Simulation summary

According to LDA, Li2BiF5 (I4/m, no. 87) (remark: doubtful: the cell may not be fully relaxed) has a unit-cell edge length a of 7.180 angstrom, a c lattice constant of 4.634 angstrom and a ρ_calc of 4.419 g/cm³. At the PBE level, TiNb3Co8 (P-4m2) (-0.5% biaxial strain in the (001) plane) shows a unit-cell edge length a of 4.719 angstrom, a c lattice constant of 6.742 angstrom, a ρ_calc of 8.826 g/cm³, an average nearest-neighbor distance of 2.489 angstrom, a shortest center-to-vertex distance in the Ti coordination polyhedron of 2.765 angstrom and a first-shell Ti bond distance (max.) of 2.885 angstrom. At the PBE level, NdNi2Sn2 (P4/nmm, no. 129) shows a unit-cell edge length a of 4.439 angstrom and a c lattice constant of 10.19 angstrom. According to PBEsol, ordered Hf0.5Ti0.5O2 (Pc, no. 7) has a unit-cell edge length a of 4.933 angstrom, a lattice constant b of 4.946 angstrom, a c lattice constant of 5.313 angstrom, a ρ_calc of 7.490 g/cm³, an average nearest-neighbor distance of 1.908 angstrom and a lattice angle β of the conventional cell of 96.69 deg. Measurements on Hf0.5Ti0.5O2 (Pbcn) find a density of 7.21 g/cm³. At the PBE level, IrPtSi2 (P2_1/m, no. 11) ((010) plane strained biaxially by -1%) shows a unit-cell edge length a of 5.418 angstrom, a lattice constant b of 3.615 angstrom, a c lattice constant of 6.034 angstrom, a ρ_calc of 12.46 g/cm³, an average nearest-neighbor distance of 2.417 angstrom and a shortest center-to-vertex distance in the Ir coordination polyhedron of 2.402 angstrom. According to r2SCAN, SnGe2S3 (P4/mmm) has a unit-cell edge length a of 3.922 angstrom, a c lattice constant of 16.69 angstrom, a ρ_calc of 4.661 g/cm³ and an average nearest-neighbor distance of 2.690 angstrom. At the PBE level, Pb3ZrSn2O9 (P-3m1) shows a unit-cell edge length a of 5.862 angstrom, a c lattice constant of 7.187 angstrom, a ρ_calc of 8.495 g/cm³ and an average nearest-neighbor distance of 2.215 angstrom. At the r2SCAN+D3(BJ) level, HfZrS4 (P-3m1) shows a unit-cell edge length a of 3.645 angstrom, a c lattice constant of 23.41 angstrom, a ρ_calc of 4.909 g/cm³ and an average nearest-neighbor distance of 2.548 angstrom.